DFT results

wurtzite ZnO [P63mc], Li–In complex (Li_Zn–In_Zn), charge state 0 by r2SCAN -> Bader charge of Zn (one atom 3.8 Å from the defect's centre) 1.27 e, Bader charge of Zn (mean over 2 atoms 4.2 Å from the defect's centre) 1.27 e, Bader charge of Zn (mean over 2 atoms 4.5 Å from the defect's centre) 1.27 e, Bader charge of O (one atom 4.5 Å from the defect's centre) -1.27 e
CuAu-I ordered InGaAs2 [P-4m2], Zn on Ga's site next to a vacancy of As, In and Ga in alternate (001) planes (the real alloy is mostly random), charge 0, atom: Zn with 3 As at 2.39 to 2.40 Å, part of the defect by r2SCAN (remark: the vacancy's electrons may be shared out unevenly) -> Bader charge of Zn (ground state) 0.54 e